(101) surface of α-cristobalite SiO2 with 4.9 Q³ silanols/nm², band of the O-H stretch of weakly hydrogen-bonded OH bonded to Si (one mode per cell) at the reacting site before the step O-SiMe3* + SiH2Cl2 → O-SiH2Cl* + SiMe3Cl (earlier: SiMe3(NMe2) binds at O-H and loses NMe2 as HNMe2), 1.6 nm² surface cell by r2SCAN+rVV10 (remark: such values missed their lab check in r2SCAN+rVV10; rough for a hydrogen-bonded group) -> Morse-corrected vibrational frequency 3497 cm-1
amorphous InGaZnO4 slab bearing 6.9 OH per square nanometer of surface, band of the O-H stretch of hydrogen-bonded OH bonded to Ga and In (the higher in wavenumber of 2 such; one mode per cell) at the reacting site before the step O-H* + O-SiH2(NEt2)* → (O)2SiH2* + HNEt2 (earlier: SiH2(NEt2)2 binds at O-H and loses NEt2 as HNEt2), 1.2 nm² surface cell by r2SCAN+rVV10 (remark: such values missed their lab check in r2SCAN+rVV10; one small patch, and a learned potential made the glass; rough for a hydrogen-bonded group) -> Morse-corrected vibrational frequency 3165 cm-1
β-Si3N4(0001) with 6.0 NH2 and 6.0 NH per nm², band of the antisymmetric N-H stretch of hydrogen-bonded NH2 bonded to Si (one mode per cell) at the reacting site after the step N-H* + N-Hf(NH2)3* → (N)2Hf(NH2)2* + NH3 (earlier: HfCl4 binds at N-H and loses Cl as HCl, then NH3 replaces the grafted group's Cl with NH2, releasing HCl (three times)), 1.5 nm² cell by r2SCAN+rVV10 (remark: such values missed their lab check in r2SCAN+rVV10; the product may have lower forms; rough for a hydrogen-bonded group) -> Morse-corrected vibrational frequency 3347 cm-1
Ge(100)-(2×1):H,SH (one of each per dimer, SH at the same end of every dimer in a row), band of the S-H stretch of weakly hydrogen-bonded SH bonded to Ge (3 modes per cell), 1.3 nm² surface cell by r2SCAN+rVV10 (remark: rough for a hydrogen-bonded group) -> Morse-corrected vibrational frequency 2466 cm-1
OH-terminated Si(111) (one OH per surface Si atom), band of the O-H stretch of weakly hydrogen-bonded OH bonded to Si (mixed with the O-H stretch of OH bonded to Si; one mode per cell) at the reacting site after the step O-H* + SiMe3(NMe2) → O-SiMe3* + HNMe2, 1.2 nm² surface cell by r2SCAN+rVV10 (remark: an idealized termination; the product may have lower forms; rough for a hydrogen-bonded group) -> Morse-corrected vibrational frequency 3570 cm-1